DFT results

* Si5 Sn1 in I-4m2, -1.5% axial strain in the [001] direction: revPBE0 calculated smallest direct gap 1.535 eV
* K2 P1 Rb1 in Fm-3m: DFT-HSE06 calculated smallest direct gap 1.654 eV
* GeSiO4 in P2221: DFT-HSE06 calculated smallest direct gap 6.516 eV
* As2 B4 P1 Sb1 in R3m, (11-20)-plane biaxial strain: -0.5%: GFN1-xTB (tight binding) calculated smallest direct gap 1.583 eV